Calculated properties

Compound	Case	Theory	Remark	ΔE‡ from the separately adsorbed reactants [eV]
*NH3 + *Br → *NH2 + *HBr on Mo(111)	-	optB88-vdW//rev-vdW-DF2	the same calculation in rev-vdW-DF2 missed its lab check	2.00
reaction Ru(Me-amd)2(CO)2* + H* → Ru(Me-amd)(CO)2* + HMe-amd* on Ru(0001)	HMe-amd: N,N'-dimethylacetamidine, Me-amd: N,N'-dimethylacetamidinate	r2SCAN+rVV10//rev-vdW-DF2	the same calculation in rev-vdW-DF2 missed its lab check; the saddle is only one stage's, and another may be higher; DFT didn't follow the whole path	0.88